Computed values

- Na2AgBi3S6 (C2/m), -1% biaxial strain in the (001) plane: r2SCAN hole eff. mass (directional harmonic avg.) 0.513 m_0
- TiZrHf2O8 (I-42m, No. 121), [110] axis strained by +2%, remaining dimensions unchanged: r2SCAN hole eff. mass (directional harmonic avg.) 1.733 m_0, energy difference ΔE with respect to the unstrained lattice 3.381 meV per atom, uniaxial stress σ (positive in tension) 5.552 GPa
- MoHfO5 (C2/m, No. 12), Cm-ordered, unlike-pair fraction 86%: WC hole eff. mass (directional harmonic avg.) 1.989 m_0
- fluorite magnesium fluoride (Fm-3m, No. 225), uniaxially strained by -2% along [110]: vdW-DF-cx (remark: doubtful) hole eff. mass (directional harmonic avg.) 2.056 m_0
- MgZnO2 (P3m1), +0.75% uniaxial strain along [0001]: PBE+D3 hole eff. mass (directional harmonic avg.) 1.041 m_0
- orthorhombic niobium oxyphosphate, [100] axis strained by +2%, remaining dimensions unchanged: PBEsol (remark: doubtful) hole eff. mass (directional harmonic avg.) 1.984 m_0
- Ta2LuYO8 (C2, No. 5), +2.4% equibiaxial strain in (001), other strain components zero: mBJ hole eff. mass (directional harmonic avg.) 2.268 m_0
- Zn2As2O7 (zinc pyroarsenate) (C2/m, No. 12), biaxially strained by +2% in the (010) plane: PBEsol hole eff. mass (directional harmonic avg.) 1.804 m_0, energy difference ΔE with respect to the unstrained lattice 4.057 meV per atom, average in-plane normal stress (+ tensile, − compressive) 2.953 GPa